{"compound": "tetragonal Sc5CBi2Sb", "space_group": "#123", "method": "DFT-r2SCAN", "states at Fermi level with spin-orbit coupling [per eV per atom]": 0.67}
{"compound": "monoclinic Co2Ir", "space_group": "#12", "method": "DFT-r2SCAN", "states at Fermi level with spin-orbit coupling [per eV per atom]": 0.85, "cohesive energy with spin-orbit coupling [eV/atom]": 5.17}